DFT results

Compound, Symmetry, System, Functional, Theoretical band gap [eV], measured
PtNi2Cu3, P-6m2, "(11-20) surface, 3.9 Å film", HSE06 hybrid DFT, 0.00, -
monoclinic MoBaO4(001), No. 11, 7.5 Å thin film, HLE16, 4.25, "bulk MoBaO4 (scheelite, I41/a): optical gap 4.3 eV (powder, solid-state synthesis at 900 C, crystallite size 154 nm, UV-Vis absorption)"
tetragonal Ba2SbH, No. 129, -, mBEEF, 1.17, -
VPtB, Cmcm, "(100) surface, 9.3 Å film", HSE06 hybrid DFT, 0.00, -
orthorhombic CuAgLa2(010), No. 31, 22.4 Å thin film, GGA-PBEsol, 0.00, -
cubic Zn2AgSc(110), No. 225, 18.0 Å thin film, HSE06 hybrid DFT, 0.00, -
CaBSi, P-6m2, "(11-20) surface, 10.6 Å film", HSE06 hybrid DFT, 0.00, -
tetragonal Co2CaSi2N(100), No. 139, 3.7 Å thin film, r2SCAN meta-GGA, 0.00, -
SrMgSe2, R-3m, -, HISS, 3.58, -
orthorhombic Rh5CoMo2, No. 38, -, HSE06 hybrid DFT, 0.00, -
AuSbS2, P-1, "(010) surface, 11.6 Å film", HSE12, 1.66, -
HfCo2B2, I4/mmm, "(100) surface, 5.1 Å film", HSE06 hybrid DFT, 0.00, -